CrTi2O5 [P-1, triclinic], (1 0 0) facet | r2SCAN+U | H adsorption energy at an anion site 0.06 eV
pyrochlore samarium zirconate, (1 1 0) facet, on: anion | DFT (r2SCAN) | H adsorption energy at an anion site -1.23 eV
Ca2SnO4 (dicalcium stannate) [Pbam, orthorhombic], (1 1 1) facet | DFT (r2SCAN) | H adsorption energy at an anion site -0.11 eV
SrNi4O8 [R-3m, rhombohedral], (0001) facet | r2SCAN+U | H adsorption energy at an anion site -1.42 eV
LiTi4VO8 [C2/m, monoclinic], (1 1 1) facet, on: anion | r2SCAN+U | H adsorption energy at an anion site 0.76 eV
Mn2CrSbO6 [P21/c], (101) surface | r2SCAN+U | H adsorption energy at an anion site -1.17 eV
orthorhombic perovskite bismuth indate [Pna21, orthorhombic], (1 0 0) facet | DFT (r2SCAN) | H adsorption energy at an anion site -0.32 eV
NaFeW2O8 (sodium iron double tungstate) [P2/c, monoclinic], (0 1 0) facet, on: anion, u: Fe 4 | r2SCAN+U with 4 eV on Fe | H adsorption energy at an anion site -0.90 eV
Al2VO5 [Cmcm, orthorhombic], (0 1 1) facet, on: anion, u: V 3 | r2SCAN+U with 3 eV on V | H adsorption energy at an anion site -1.79 eV
La2NiTiO6 [P21/c], (010) surface, on: anion, u: Ni 1 | r2SCAN+U with 1 eV on Ni | H adsorption energy at an anion site -0.22 eV
Fe2WO6 [Pbcn, orthorhombic], (0 1 0) facet, on: anion, u: Fe 1 | r2SCAN+U with 1 eV on Fe | H adsorption energy at an anion site -0.76 eV
ScMo2O6 [P21], (10-1) surface | r2SCAN+U | H adsorption energy at an anion site -1.16 eV
Mn2V3O8 [C2/m, monoclinic], (1 0 0) facet, on: anion | r2SCAN+U | H adsorption energy at an anion site -0.40 eV
Al2V4O9 [C2/c, monoclinic], (1 1 2) facet | r2SCAN+U | H adsorption energy at an anion site -0.10 eV
V2O3 [Ibca], (111) surface | r2SCAN+U | H adsorption energy at an anion site -0.27 eV
gamma-cobalt(II) metavanadate [P-1, triclinic], (0 1 0) facet | r2SCAN+U | H adsorption energy at an anion site -0.36 eV
monoclinic AlNbO4 [C2/m], (110) surface, on: anion | DFT (r2SCAN) | H adsorption energy at an anion site 0.23 eV
AlVO3 [R3c, rhombohedral], (11-20) facet, on: anion | r2SCAN+U | H adsorption energy at an anion site -0.19 eV
norbergite-type Fe3BO6, (0 1 1) facet, on: anion | r2SCAN+U | H adsorption energy at an anion site -1.82 eV
Cr8O21 [P-1, triclinic], (0 1 2) facet | DFT (r2SCAN) | H adsorption energy at an anion site -0.92 eV
CaV2O6 (calcium metavanadate) [C2/m, monoclinic], (2 0 -1) facet | r2SCAN+U | H adsorption energy at an anion site -0.64 eV
CaV2O4 [Fddd, orthorhombic], (0 0 1) facet | r2SCAN+U | H adsorption energy at an anion site 0.17 eV
Al2TiO5 (dialuminium titanium pentaoxide) [Cmc21, orthorhombic], (1 1 0) facet, on: anion | r2SCAN+U | H adsorption energy at an anion site -0.12 eV
AgMnVO4 [Pnma], (101) surface | r2SCAN+U | H adsorption energy at an anion site -0.03 eV
hematite (iron sesquioxide), (01-12) facet | r2SCAN+U | H adsorption energy at an anion site -0.77 eV
α-manganese sulphate, (1 1 2) facet | r2SCAN+U | H adsorption energy at an anion site 1.38 eV
double perovskite Ca2CrSbO6, (0 0 1) facet | r2SCAN+U | H adsorption energy at an anion site -1.01 eV
double perovskite barium nickel tungstate, (1 0 0) facet, on: anion | r2SCAN+U | H adsorption energy at an anion site 0.03 eV
Ti2SnO6 [P42/mnm], (100) surface, on: anion | DFT (r2SCAN) | H adsorption energy at an anion site -0.20 eV
orthorhombic scandium(III) molybdate, (1 0 0) facet, on: anion | r2SCAN+U | H adsorption energy at an anion site 0.25 eV
MgV2O5 [Cmcm, orthorhombic], (0 1 0) facet, on: anion | r2SCAN+U | H adsorption energy at an anion site -0.59 eV
Ca2FeTaO6 [P21/c], (10-1) surface | r2SCAN+U | H adsorption energy at an anion site -1.31 eV